{"formula": "HfInSe2", "sg": "R3m, No. 160", "case": "(11-20)-oriented surface, film 5.4 angstroms in thickness", "xc": "PBEsol", "⟨d_NN⟩ [Å]": 2.643, "film thickness (nucleus to nucleus) [Å]": 4.266, "shortest nearest-neighbor distance [Å]": 2.547}
{"formula": "La2Rh2Ga", "sg": "Cmce", "case": "(110) surface, 5.1 Å film", "xc": "r²SCAN", "⟨d_NN⟩ [Å]": 2.494, "film thickness (nucleus to nucleus) [Å]": 4.063, "shortest nearest-neighbor distance [Å]": 2.441}
{"formula": "strontium arsenide", "sg": "Immm, No. 71", "case": "(010)-oriented surface, film 6.0 angstroms in thickness", "xc": "HSE06", "⟨d_NN⟩ [Å]": 3.014, "film thickness (nucleus to nucleus) [Å]": 3.145, "shortest nearest-neighbor distance [Å]": 2.978}
{"formula": "Zr2Pt3Si4", "sg": "Cmce, No. 64", "case": "(110)-oriented surface, film 7.6 angstroms in thickness", "xc": "r²SCAN", "⟨d_NN⟩ [Å]": 2.475, "film thickness (nucleus to nucleus) [Å]": 6.624, "shortest nearest-neighbor distance [Å]": 2.350}